{"formula": "Rh5PdAl4", "sg": "P4/mmm", "xc": "r²SCAN", "width of hyperbolic range [eV]": 0.00, "mean interband ε2 from 800 to 2500 nm": 38}
{"formula": "Ba4ZnGa", "sg": "P4/mmm", "xc": "r²SCAN+rVV10", "width of hyperbolic range [eV]": 0.00, "mean interband ε2 from 800 to 2500 nm": 26}
{"formula": "YNiSi", "sg": "P-6m2", "xc": "r²SCAN", "width of hyperbolic range [eV]": 0.25, "mean interband ε2 from 800 to 2500 nm": 27}
{"formula": "Zn7Ga3", "sg": "P-1", "xc": "r²SCAN", "width of hyperbolic range [eV]": 0.00, "mean interband ε2 from 800 to 2500 nm": 60}